formula; theory; remark; reaction energy with each species adsorbed separately [eV]
reaction Ti(cyclo[CCHCHCHCH])Cl3* → TiCl3* + cyclo[CCHCHCHCH]* on Si/Ti-terminated C54-TiSi2(131) (axes a < b < c); rev-vdW-DF2; "this method puts whole depositions too far uphill; an adsorbate's ring lies on the surface, and has nearly left its metal; close to its periodic image, so may depend on the cell's size"; -1.40